Calculated properties

With MACE-MPA-0 (machine-learned potential), we obtain for Ga3Al2InSb6 [Cm] (remark: doubtful: the cell and its end members may not have kept one structure) an energy of mixing from GaAlSb2 and GaInSb2 in the Cm structure of 6.317 meV/atom.